Calculated properties

1. Zr(CH3O)(MeCp)(CH3) adsorbed on Si-terminated ZrSi2(021) (axes c < a < b): rev-vdW-DF2 shortest interfacial Zr–Si bond, adsorbate Zr to surface Si 2.73 Å, shortest bond from adsorbate Zr to surface Zr 3.36 Å, shortest interfacial C–Zr bond, adsorbate C to surface Zr 2.64 Å, shortest interfacial H–Zr bond, adsorbate H to surface Zr 2.23 Å, shortest interfacial O–Zr bond, adsorbate O to surface Zr 2.22 Å, r_max(Zr–C), adsorbate-internal bonds 2.57 Å